DFT results

[LAK on r²SCAN geometries] amorphous InGaZnO4 with a low mass density of 5.24 g cm⁻³, O atom (bonded to 2 Ga and 1 Zn; 2.94 Å from the defect) at interstitial H (charge -1; as a hydroxyl; nearest metals Ga at 2.5 Å, Zn at 2.5 Å, In at 2.7 Å, Zn at 3.0 Å and In at 3.1 Å) (remark: such values missed their lab check; a learned potential made the glass; it may ionize in a larger cell; metals trap two of the electrons, and in HSE06 such forms are almost never as stable as charge +1; includes a lasting rearrangement of the glass): oxygen-17 quadrupolar coupling C_Q = -4.43 MHz